First-principles data

4H-silicon carbide, Si-H pair (Si$_{C}$–H$_{i}$), on the hexagonal site of C, net spin 1 μB at charge 0 and 0 μB at charge -1, in a metastable form at charge -1 | DD-r2SCAN (remark: one charge is never the lowest (negative U)) | ΔQ in the one-dimensional configuration coordinate diagram (0/-1) 1.22 amu^½ Å | largest atomic displacement between the 0 and -1 charge states 0.48 angstrom
beta-gallium oxide in C2/m, N-H pair (N$_{O}$–H$_{i}$), on the O site with 3 Ga neighbours at a mean 1.87 Å, net spin 0 μB at charge +2 and 1 μB at charge +1, in a metastable form at charge +1 | r²SCAN (remark: one charge is never the lowest (negative U); the pair isn't bound at some charges) | ΔQ in the one-dimensional configuration coordinate diagram (+2/+1) 4.01 amu^½ Å | largest atomic displacement between the +2 and +1 charge states 0.56 angstrom
rhombohedral perovskite lanthanum aluminate, Cu incorporated on the Al sublattice (CuAl), net spin 2 μB at charge 0 and 1 μB at charge -1 | HSE06 | ΔQ in the one-dimensional configuration coordinate diagram (0/-1) 2.15 amu^½ Å | largest atomic displacement between the 0 and -1 charge states 0.11 angstrom
wurtzite GaN in P63mc, vacancy of Ga next to interstitial F, net spin 2 μB at charge 0 and 1 μB at charge -1 | HSE06 (remark: the same atoms are lower as another defect; the spin is unsure) | ΔQ in the one-dimensional configuration coordinate diagram (0/-1) 1.91 amu^½ Å | largest atomic displacement between the 0 and -1 charge states 0.20 angstrom
θ-alumina in C2/m, O vacancy (VO), on the O site with 3 Al neighbours at a mean 1.79 Å, net spin 1 μB at charge +1 and 0 μB at charge 0, in a metastable form at charge +1 | r²SCAN (remark: one charge is never the lowest (negative U)) | ΔQ in the one-dimensional configuration coordinate diagram (+1/0) 2.04 amu^½ Å | largest atomic displacement between the +1 and 0 charge states 0.21 angstrom
m-hafnium oxide, N-N pair (NO–NO), on the O site with 3 Hf neighbours at a mean 2.08 Å and the O site with 3 Hf neighbours at a mean 2.08 Å, net spin 1 μB at charge +3 and 2 μB at charge +2, in a metastable form at charge +3 | r²SCAN (remark: it has rearranged away from the named sites; the spin is unsure) | ΔQ in the one-dimensional configuration coordinate diagram (+3/+2) 2.65 amu^½ Å | largest atomic displacement between the +3 and +2 charge states 0.14 angstrom
beta-silicon nitride, Si-H pair (Si$_{N}$–H$_{i}$), on the N site with 3 Si neighbours at a mean 1.74 Å, net spin 1 μB at charge -1 and 0 μB at charge -2, in a metastable form at charge -1 | HISS (remark: one charge is never the lowest (negative U); the pair isn't bound at some charges) | ΔQ in the one-dimensional configuration coordinate diagram (-1/-2) 3.07 amu^½ Å | largest atomic displacement between the -1 and -2 charge states 0.45 angstrom
interstitial O defect in the near-interface region of a SiO$_{2}$/4H-SiC(11$\bar{2}$0) stack, 7.4 Å into the 4H-SiC from interface 2, bonded to 1 C + 2 Si at charge +2, bonded to 4 Si at charge -2 | HSE06 (remark: one site in one model; a metastable level; its depth differs with its charge; this method missed its lab check; includes rebonding) | ΔQ = (Σ m$_{i}$ ΔR_i²)^½ between charge states -1 and -2 12.8 amu^½ Å
sinoite (disilicon dinitride oxide), Cr incorporated on the Si sublattice (CrSi), net spin 3 μB at charge -1 and 4 μB at charge -2 | r²SCAN | ΔQ in the one-dimensional configuration coordinate diagram (-1/-2) 1.76 amu^½ Å | largest atomic displacement between the -1 and -2 charge states 0.19 angstrom
hexagonal lanthanum oxide in P$\bar{3}$m1, C incorporated on the O sublattice (CO), net spin 2 μB at charge +2 and 1 μB at charge +1 | HISS (remark: one charge is never the lowest (negative U)) | ΔQ in the one-dimensional configuration coordinate diagram (+2/+1) 3.27 amu^½ Å | largest atomic displacement between the +2 and +1 charge states 0.28 angstrom
wurtzite aluminum nitride, aluminum–nitrogen divacancy (VAl–VN), net spin 1 μB at charge -1 and 0 μB at charge -2 | HSE06 | ΔQ in the one-dimensional configuration coordinate diagram (-1/-2) 2.23 amu^½ Å | largest atomic displacement between the -1 and -2 charge states 0.29 angstrom
cubic diamond (carbon), Be-H pair (Be$_{C}$–H$_{i}$), net spin 1 μB at charge 0 and 0 μB at charge -1 | DD-r2SCAN | ΔQ in the one-dimensional configuration coordinate diagram (0/-1) 0.47 amu^½ Å | largest atomic displacement between the 0 and -1 charge states 0.11 angstrom
diamond cubic silicon, Ge-S pair (GeSi–SSi), net spin 0 μB at charge +2 and 1 μB at charge +1 | r²SCAN | ΔQ in the one-dimensional configuration coordinate diagram (+2/+1) 1.64 amu^½ Å | largest atomic displacement between the +2 and +1 charge states 0.13 angstrom
quartz (silica) in P3$_{2}$21, Tc incorporated on the Si sublattice (TcSi), net spin 1 μB at charge +2 and 2 μB at charge +1 | r²SCAN | ΔQ in the one-dimensional configuration coordinate diagram (+2/+1) 2.20 amu^½ Å | largest atomic displacement between the +2 and +1 charge states 0.26 angstrom
bixbyite indium oxide in Ia$\bar{3}$, Zn-vacancy pair (ZnIn–VIn), on the In site with 6 O neighbours at a mean 2.18 Å and the In site with 6 O neighbours at a mean 2.19 Å, net spin 2 μB at charge 0 and 1 μB at charge -1 | r²SCAN | ΔQ in the one-dimensional configuration coordinate diagram (0/-1) 4.42 amu^½ Å | largest atomic displacement between the 0 and -1 charge states 0.69 angstrom
H_i near the a-La$_{2}$O$_{3}$/a-SiO$_{2}$ interface, 4.0 Å into the amorphous La2O3 from interface 1, bonded to 1 La + 1 O at charge +1, bonded to 3 La at charge -1 | HSE06 (remark: one site in one model; includes a wider rearrangement of the stack; this method missed its lab check; includes rebonding) | ΔQ = (Σ m$_{i}$ ΔR_i²)^½ between charge states +1 and -1 14.9 amu^½ Å
oxygen vacancy near the Al$_{2}$SiO$_{5}$/GaN(0001) interface, 2.6 Å into the amorphous Al2SiO5 from interface 1, the Ga face, (0001), of GaN against Al2SiO5, at a site bonded to 2 Si | HSE06 (remark: one site in one model; a metastable level; a nearby site is lower; a lower state of another sort isn't counted; not converged with the cell's size; this method missed its lab check; includes rebonding) | ΔQ = (Σ m$_{i}$ ΔR_i²)^½ between charge states +1 and 0 12.7 amu^½ Å
tetragonal SrTiO3 in I4/mcm, vacancy of Ti, net spin 0 μB at charge 0 and 1 μB at charge -1, in a metastable form at charge 0 | HSE06 (remark: a lower electronic state was found; one charge is never the lowest (negative U); one charge would lose its carrier to a band; depends on the cell's size; may include a distortion of the host itself) | ΔQ in the one-dimensional configuration coordinate diagram (0/-1) 4.15 amu^½ Å | largest atomic displacement between the 0 and -1 charge states 0.56 angstrom